DFT results

crystal & space group & method & result \\
\hline
BaSrAg2Se2F2 & P4mm & r2SCAN & mean Ag on-site force constant 37 N/m; mean Ba on-site force constant 98 N/m; mean Sr on-site force constant 82 N/m; mean Se on-site force constant 78 N/m; mean F on-site force constant 64 N/m \\
NaLuSiO4 & Pnma & r2SCAN & mean Na on-site force constant 68 N/m; mean Lu on-site force constant 263 N/m; mean Si on-site force constant 731 N/m; mean O on-site force constant 280 N/m \\
HfSeS & P21/m & r2SCAN+rVV10 & mean Hf on-site force constant 174 N/m; mean Se on-site force constant 127 N/m; mean S on-site force constant 136 N/m \\
LaBiCu2O2S2 & P4mm & r2SCAN & mean La on-site force constant 178 N/m; mean Bi on-site force constant 159 N/m; mean Cu on-site force constant 37 N/m; mean O on-site force constant 140 N/m; mean S on-site force constant 97 N/m \\
tetragonal DyRu2Ge2 & I4/mmm, No. 139 & r2SCAN & mean Dy on-site force constant 62 N/m; mean Ru on-site force constant 239 N/m; mean Ge on-site force constant 212 N/m \\
BaSiO3 & C2/c & r2SCAN & mean Ba on-site force constant 105 N/m; mean Si on-site force constant 738 N/m; mean O on-site force constant 292 N/m \\
Sc3TlB & Pm-3m & r2SCAN & mean Sc on-site force constant 101 N/m; mean Tl on-site force constant 50 N/m; mean B on-site force constant 146 N/m \\
orthorhombic Y2CrSbO7 & Imma, No. 74 & r2SCAN+U & mean Y on-site force constant 203 N/m; mean Cr on-site force constant 339 N/m; mean Sb on-site force constant 626 N/m; mean O on-site force constant 222 N/m \\
trigonal Zn2PdF6 & P-31m, No. 162 & r2SCAN & mean Zn on-site force constant 181 N/m; mean Pd on-site force constant 201 N/m; mean F on-site force constant 107 N/m \\
tetragonal Li2CdI4 & I-4, No. 82 & r2SCAN+rVV10 & mean Li on-site force constant 33 N/m; mean Cd on-site force constant 81 N/m; mean I on-site force constant 52 N/m \\
trigonal YAg2InO4 & P-3m1, No. 164 & r2SCAN & mean Ag on-site force constant 127 N/m; mean Y on-site force constant 260 N/m; mean In on-site force constant 224 N/m; mean O on-site force constant 180 N/m \\
trigonal BaCu2SnS4 & P3121, No. 152 & r2SCAN & mean Ba on-site force constant 70 N/m; mean Cu on-site force constant 52 N/m; mean Sn on-site force constant 212 N/m; mean S on-site force constant 120 N/m \\
triclinic La3InCrS7 & P1, No. 1 & r2SCAN & mean La on-site force constant 108 N/m; mean In on-site force constant 177 N/m; mean Cr on-site force constant 98 N/m; mean S on-site force constant 103 N/m \\
tetragonal MgZrWO6 & P42nm, No. 102 & r2SCAN & mean Mg on-site force constant 144 N/m; mean Zr on-site force constant 323 N/m; mean W on-site force constant 592 N/m; mean O on-site force constant 228 N/m \\
triclinic CuAu2PS4 & P1, No. 1 & r2SCAN & mean Cu on-site force constant 52 N/m; mean Au on-site force constant 103 N/m; mean P on-site force constant 295 N/m; mean S on-site force constant 160 N/m \\
monoclinic YInBr6 & C2, No. 5 & r2SCAN+rVV10 & mean Y on-site force constant 136 N/m; mean In on-site force constant 128 N/m; mean Br on-site force constant 66 N/m \\
rhombohedral Ge2Se3 & R-3m, No. 166 & r2SCAN+rVV10 & mean Ge on-site force constant 93 N/m; mean Se on-site force constant 89 N/m \\
rhombohedral PbMgO3 & R3c, No. 161 & r2SCAN & mean Pb on-site force constant 318 N/m; mean Mg on-site force constant 160 N/m; mean O on-site force constant 174 N/m \\
monoclinic CoFeGe2O6 & C2/c, No. 15 & r2SCAN+U & mean Co on-site force constant 164 N/m; mean Fe on-site force constant 170 N/m; mean Ge on-site force constant 555 N/m; mean O on-site force constant 253 N/m \\
ZnCr2Se2S2 & F-43m & r2SCAN & mean Zn on-site force constant 100 N/m; mean Cr on-site force constant 181 N/m; mean Se on-site force constant 157 N/m; mean S on-site force constant 146 N/m \\
tetragonal MgSnBi2 & I-42d, No. 122 & r2SCAN+rVV10 & mean Mg on-site force constant 70 N/m; mean Sn on-site force constant 119 N/m; mean Bi on-site force constant 102 N/m \\
monoclinic CuCr3(PO4)4 & Pm, No. 6 & r2SCAN+U & mean Cu on-site force constant 226 N/m; mean Cr on-site force constant 346 N/m; mean P on-site force constant 926 N/m; mean O on-site force constant 346 N/m \\
C36 ScFe2 & P63/mmc & r2SCAN & mean Sc on-site force constant 123 N/m; mean Fe on-site force constant 141 N/m \\
ε-Zn(OH)2 & - & r2SCAN & mean Zn on-site force constant 196 N/m; mean O on-site force constant 372 N/m; mean H on-site force constant 246 N/m \\
ScP2S6 & R3 & r2SCAN+rVV10 & mean Sc on-site force constant 129 N/m; mean P on-site force constant 299 N/m; mean S on-site force constant 142 N/m \\
InCrF4 & C2/m & r2SCAN+U+rVV10 & mean In on-site force constant 45 N/m; mean Cr on-site force constant 457 N/m; mean F on-site force constant 132 N/m \\
monoclinic PrEr3S6 & P21/m, No. 11 & r2SCAN & mean Pr on-site force constant 121 N/m; mean Er on-site force constant 138 N/m; mean S on-site force constant 112 N/m \\
WMo3 & P2/m & r2SCAN & mean W on-site force constant 261 N/m; mean Mo on-site force constant 239 N/m \\
BaEu2ZnO5 & Pnma & r2SCAN & mean Ba on-site force constant 80 N/m; mean Eu on-site force constant 218 N/m; mean Zn on-site force constant 164 N/m; mean O on-site force constant 121 N/m \\
Sr2CoUO6 & P21/c & r2SCAN+U & mean Sr on-site force constant 103 N/m; mean Co on-site force constant 146 N/m; mean U on-site force constant 688 N/m; mean O on-site force constant 147 N/m \\
rhombohedral CdAl4As4S & R3m, No. 160 & r2SCAN & mean Cd on-site force constant 94 N/m; mean Al on-site force constant 162 N/m; mean As on-site force constant 174 N/m; mean S on-site force constant 139 N/m \\
cubic Pd2ZrIn & Fm-3m, No. 225 & r2SCAN & mean Pd on-site force constant 58 N/m; mean Zr on-site force constant 128 N/m; mean In on-site force constant 118 N/m \\